Compound  Symmetry  Case  Theory  Remark  Result
rhombohedral CoBO3  R-3c  Al incorporated on the B sublattice (Al_B)  HSE  -  charge-state transition level (+/0) referenced to the VBM 0.40 eV; charge-state transition level (+/0) under the CBM 2.87 eV; charge-state transition level (0/-) referenced to the VBM 1.43 eV; charge-state transition level (0/-) under the CBM 1.83 eV
zinc blende ZnTe  -  pair made of N incorporated on the Te sublattice and interstitial H (N_Te–H_i)  r²SCAN  the host may rearrange around N_Te–H_i(-2)  complex binding energy for N_Te (q = -1) + H_i (q = -1) -> (N_Te-H_i) (q = -2) (isolated defects minus complex) 0.53 eV